Calculated properties

1. CaSrSb [#139]: MACE-MPA-0 (machine-learned potential) elastic constant C44 20.10 GPa, Poisson's ratio (Hill average) 0.222, longitudinal speed of sound in a polycrystal 4.027 km/s, transverse speed of sound in a polycrystal 2.408 km/s, elastic Debye temperature 243.0 K
2. InZnLa6 [#139]: SevenNet-l3i5 (machine-learned potential) (remark: doubtful: it relaxed to a cell whose proportions differ from the given one's by over 8%) elastic constant C44 7.57 GPa, Poisson's ratio (Hill average) 0.408, longitudinal speed of sound in a polycrystal 2.703 km/s, transverse speed of sound in a polycrystal 1.067 km/s, elastic Debye temperature 111.6 K
3. Tl2Pd3Se2 [#166]: PET-OMAD-S (machine-learned potential) elastic constant C44 22.18 GPa, Poisson's ratio (Hill average) 0.355, longitudinal speed of sound in a polycrystal 2.920 km/s, transverse speed of sound in a polycrystal 1.385 km/s, elastic Debye temperature 170.3 K
4. Mg2Cd3STe4 [R3m]: PET-MAD-S 1.6 (machine-learned potential) elastic constant C44 10.98 GPa, Poisson's ratio (Hill average) 0.351, longitudinal speed of sound in a polycrystal 3.482 km/s, transverse speed of sound in a polycrystal 1.666 km/s, elastic Debye temperature 175.2 K
5. GaTeSiAs [#156]: SevenNet-0+D3(BJ) (machine-learned potential) (remark: doubtful: it relaxed to a cell whose proportions differ from the given one's by over 8%) elastic constant C44 4.88 GPa, Poisson's ratio (Hill average) 0.362
6. Al3MnY3Ge2 [#189]: PBEsol elastic constant C44 96.09 GPa, highest zone-centre vibration of the computed cell 311.4 cm⁻¹, Poisson's ratio (Hill average) 0.201, longitudinal speed of sound in a polycrystal 5.944 km/s, transverse speed of sound in a polycrystal 3.638 km/s, elastic Debye temperature 447.7 K
7. Ag5Rh4 [#139]: PET-OMAD-S (machine-learned potential) elastic constant C44 60.55 GPa, highest zone-centre vibration of the computed cell 193.6 cm⁻¹, Poisson's ratio (Hill average) 0.364, longitudinal speed of sound in a polycrystal 4.373 km/s, transverse speed of sound in a polycrystal 2.021 km/s, elastic Debye temperature 273.9 K
8. MgCa4 [#114]: SevenNet-l3i5 (machine-learned potential) elastic constant C44 10.82 GPa, Poisson's ratio (Hill average) 0.233, longitudinal speed of sound in a polycrystal 4.416 km/s, transverse speed of sound in a polycrystal 2.607 km/s, elastic Debye temperature 251.8 K